InP (indium monophosphide), (B_In + H_i) complex, trigonal C_3v center, charge q = +1 | RPBE at r2SCAN's lattice | bond length r(H–P) at the defect centre (64-site cell, one-point Brillouin-zone sampling) 1.426 Å | average B–P bond length (3 bonds of the defect B, 64-site supercell, single k-point) 1.966 Å